First-principles data

Q: What does DFT (r2SCAN) give for InAs (space group F-43m) doped with Cl to 1.1×10²¹ cm⁻³ (6.25% substitution of As) (periodic array of neutral dopants, at the undoped r2SCAN+rVV10 lattice, site symmetry mm2, no spin-orbit coupling) (remark: not checked against measurements; the host is distorted throughout the cell)?
A: The shift of the lowest VBM sublevel (doped − undoped) is -0.211 eV, the Bloch spectral weight of the lowest level of the split VBM is 51 %, the valence band edge shift due to doping (second split component from the bottom) is 0.010 eV and the weight of the second-lowest split VBM level in the spectral function is 27 %.

Task: estimate the TASK on r²SCAN geometries result for Zn2SnO4 (P4122) with In on 6.25% of the Zn sites (1.5×10²¹ cm⁻³) (periodic array of neutral dopants, site beside 6 O, at the undoped r2SCAN lattice, site symmetry 2, no spin-orbit coupling) (remark: not checked against measurements; another form is close in energy, and other methods may prefer it).
Answer: shift of the lowest VBM sublevel (doped − undoped) -0.249 eV, Bloch spectral weight of the lowest level of the split VBM 12 %, valence band edge shift due to doping (second split component from the bottom) -0.061 eV, weight of the second-lowest split VBM level in the spectral function 46 %, shift upon doping of the third-lowest split VB-edge level 0.000 eV and spectral weight of the third-lowest level into which the valence band edge splits 33 %

Q: What does DFT (r2SCAN) give for InGaZnO4 (R3m) with S on 2.78% of the O sites (1.4×10²¹ cm⁻³) (crystal with Ga and Zn in separate layers, periodic array of neutral dopants, site beside 1 Ga and 3 Zn, at the undoped r2SCAN lattice, site symmetry m, no spin-orbit coupling) (remark: not checked against measurements; another form is close in energy, and other methods may prefer it)?
A: The shift of the lowest VBM sublevel (doped − undoped) is -0.289 eV, the Bloch spectral weight of the lowest level of the split VBM is 32 %, the valence band edge shift due to doping (second split component from the bottom) is 0.265 eV and the weight of the second-lowest split VBM level in the spectral function is 56 %.

Q: What does DFT (r2SCAN) give for heavily S-doped In$_{2}$O$_{3}$ (Ia-3) with 2.08% substitution on the O sublattice (9.5×10²⁰ cm⁻³) (neutral dopants arranged periodically, fixed undoped r2SCAN cell, without spin-orbit interaction) (remark: not checked against measurements)?
A: The shift of the lowest VBM sublevel (doped − undoped) is -0.082 eV, the Bloch spectral weight of the lowest level of the split VBM is 18 %, the valence band edge shift due to doping (second split component from the bottom) is 0.001 eV and the weight of the second-lowest split VBM level in the spectral function is 69 %.

Q: What does LAK on r²SCAN geometries give for Si$_{3}$Ge in the P-4m2 structure with 2.08% substitution of Si by Tl (7.5×10²⁰ cm⁻³) (ordered alloy, neutral dopants (periodic supercell), site neighbored by 2 Si and 2 Ge, pristine r2SCAN lattice, site symmetry mm2, spin-orbit coupling excluded) (remark: not checked against measurements; another form is close in energy, and other methods may prefer it)?
A: The shift of the lowest VBM sublevel (doped − undoped) is -0.668 eV, the Bloch spectral weight of the lowest level of the split VBM is 9 %, the valence band edge shift due to doping (second split component from the bottom) is 0.171 eV, the weight of the second-lowest split VBM level in the spectral function is 43 %, the shift upon doping of the third-lowest split VB-edge level is 0.263 eV and the spectral weight of the third-lowest level into which the valence band edge splits is 39 %.

Task: estimate the DFT (r2SCAN) result for cubic SiC (3C, F-43m) with 3.12% of the silicon atoms replaced by oxygen (1.5×10²¹ cm⁻³) (ordered uncharged dopants of point symmetry mm2, r2SCAN-optimized lattice of the undoped material, spin-orbit effects ignored) (remark: not checked against measurements).
Answer: dopant-induced shift ΔE of the lowest-lying sublevel of the minority-spin valence-band edge -0.085 eV, lowest E$_{v}$ sublevel spectral weight (minority spin) 31 %, energy shift on doping of the second-lowest component of the split valence band maximum in the minority-spin channel 0.029 eV, spectral weight of the second-lowest VBM-derived level (minority spin) 30 %, change in energy on doping of the third-lowest level of the split valence band edge, minority spin 0.148 eV and spectral weight of the third-lowest split valence-band-edge level in the minority-spin channel 26 %

Task: estimate the HSE06 on r²SCAN geometries result for Zn2SnO4 (P4122) with Ta on 6.25% of the Zn sites (1.5×10²¹ cm⁻³) (periodic array of neutral dopants, site beside 6 O, at the undoped r2SCAN lattice, site symmetry 1, no spin-orbit coupling) (remark: not checked against measurements).
Answer: shift due to doping of the lowest-energy majority-spin level arising from the splitting of the valence band maximum (VBM) -0.101 eV, majority-spin spectral weight of the lowest VBM sublevel 17 %, doping-induced energy shift of the second-lowest VBM sublevel, majority spin -0.027 eV and majority-spin spectral weight of the second-lowest level of the split valence band edge 45 %

Q: What does HSE06 on r²SCAN geometries give for diamond (Fd-3m) with Al_C defects at a concentration of 1.4×10²¹ cm⁻³ (site fraction 0.781%) (neutral dopants arranged periodically, fixed undoped r2SCAN cell, without spin-orbit interaction) (remark: not checked against measurements; its carriers are neither clearly free nor bound; the valence band edge is ill-defined)?
A: The dopant-induced shift ΔE of the lowest-lying sublevel of the minority-spin valence-band edge is -0.463 eV, the lowest E$_{v}$ sublevel spectral weight (minority spin) is 52 %, the energy shift on doping of the second-lowest component of the split valence band maximum in the minority-spin channel is 0.746 eV and the spectral weight of the second-lowest VBM-derived level (minority spin) is 46 %.

Q: What does TASK on r²SCAN geometries give for Mg-doped SiGe (F-43m, 7.3×10²⁰ cm⁻³, 3.12% of Ge sites substituted) (ordered alloy, neutral dopants in a periodic supercell, undoped r2SCAN lattice parameters, without SOC) (remark: not checked against measurements; its carriers are neither clearly free nor bound; the valence band edge is ill-defined)?
A: The dopant-induced shift ΔE of the lowest-lying sublevel of the minority-spin valence-band edge is -0.550 eV, the lowest E$_{v}$ sublevel spectral weight (minority spin) is 29 %, the energy shift on doping of the second-lowest component of the split valence band maximum in the minority-spin channel is 0.393 eV and the spectral weight of the second-lowest VBM-derived level (minority spin) is 68 %.

Task: estimate the DFT (r2SCAN) result for MgZnO$_{2}$:Zr (space group Pmc2₁) with Zr substituting 12.5% of Mg, [Zr_Mg] = 2.6×10²¹ cm⁻³ (ordered alloy host, neutral periodic dopants, undoped r2SCAN lattice kept, Wyckoff site symmetry m, no SOC) (remark: not checked against measurements; the host is distorted throughout the cell; another form is close in energy, and other methods may prefer it).
Answer: shift of the lowest VBM sublevel (doped − undoped) -0.439 eV, Bloch spectral weight of the lowest level of the split VBM 29 %, valence band edge shift due to doping (second split component from the bottom) -0.047 eV and weight of the second-lowest split VBM level in the spectral function 46 %

Q: What does DFT (r2SCAN) give for Hg-doped InP (F-43m, 3.1×10²⁰ cm⁻³, 1.56% of In sites substituted) (neutral dopants in a periodic supercell, lattice constants fixed at the undoped r2SCAN+rVV10 values, without SOC) (remark: not checked against measurements)?
A: The shift of the lowest VBM sublevel (doped − undoped) is -0.331 eV, the Bloch spectral weight of the lowest level of the split VBM is 9 %, the valence band edge shift due to doping (second split component from the bottom) is 0.079 eV and the weight of the second-lowest split VBM level in the spectral function is 90 %.

Q: What does TASK on r²SCAN geometries give for Sn-doped GaN (P63mc, 1.39% of N sites substituted, 6.1×10²⁰ cm⁻³) (neutral dopants arranged periodically, fixed undoped r2SCAN cell, without spin-orbit interaction) (remark: not checked against measurements)?
A: The shift due to doping of the lowest-energy majority-spin level arising from the splitting of the valence band maximum (VBM) is -0.060 eV, the majority-spin spectral weight of the lowest VBM sublevel is 83 %, the doping-induced energy shift of the second-lowest VBM sublevel, majority spin is 1.319 eV and the majority-spin spectral weight of the second-lowest level of the split valence band edge is 8 %.

Task: estimate the HSE06 on r²SCAN geometries result for MgZnO$_{2}$:Si (space group Pmc2₁) with Si substituting 12.5% of Zn, [Si_Zn] = 2.6×10²¹ cm⁻³ (ordered alloy host, neutral periodic dopants, undoped r2SCAN lattice kept, Wyckoff site symmetry m, no SOC) (remark: not checked against measurements; the host is distorted throughout the cell; the valence band edge is ill-defined).
Answer: shift of the lowest VBM sublevel (doped − undoped) -0.446 eV, Bloch spectral weight of the lowest level of the split VBM 16 %, valence band edge shift due to doping (second split component from the bottom) -0.030 eV and weight of the second-lowest split VBM level in the spectral function 46 %

Q: What does HSE06 on r²SCAN geometries give for cubic SiC (3C, F-43m) with 3.12% of the silicon atoms replaced by sulfur (1.5×10²¹ cm⁻³) (regular array of uncharged dopant atoms, r2SCAN-optimized cell of the undoped host, site point group 3m, spin-orbit effects omitted) (remark: not checked against measurements)?
A: The shift of the lowest VBM sublevel (doped − undoped) is -0.070 eV, the Bloch spectral weight of the lowest level of the split VBM is 64 %, the valence band edge shift due to doping (second split component from the bottom) is 0.131 eV and the weight of the second-lowest split VBM level in the spectral function is 27 %.

Task: estimate the HSE06 on r²SCAN geometries result for Si3Ge (P-4m2) with Mg on 2.08% of the Si sites (7.5×10²⁰ cm⁻³) (ordered alloy, periodic array of neutral dopants, site beside 2 Si and 2 Ge, at the undoped r2SCAN lattice, site symmetry mm2, no spin-orbit coupling) (remark: not checked against measurements; its carriers are neither clearly free nor bound; the valence band edge is ill-defined).
Answer: dopant-induced shift ΔE of the lowest-lying sublevel of the minority-spin valence-band edge -0.565 eV, lowest E$_{v}$ sublevel spectral weight (minority spin) 15 %, energy shift on doping of the second-lowest component of the split valence band maximum in the minority-spin channel -0.484 eV, spectral weight of the second-lowest VBM-derived level (minority spin) 17 %, change in energy on doping of the third-lowest level of the split valence band edge, minority spin 0.401 eV and spectral weight of the third-lowest split valence-band-edge level in the minority-spin channel 34 %

Q: What does DFT (r2SCAN) give for Zn-doped AlAs (F-43m, 3.4×10²⁰ cm⁻³, 1.56% of Al sites substituted) (neutral dopants arranged periodically, fixed undoped r2SCAN cell, without spin-orbit interaction) (remark: not checked against measurements)?
A: The shift of the lowest VBM sublevel (doped − undoped) is -0.271 eV, the Bloch spectral weight of the lowest level of the split VBM is 12 %, the valence band edge shift due to doping (second split component from the bottom) is 0.080 eV and the weight of the second-lowest split VBM level in the spectral function is 87 %.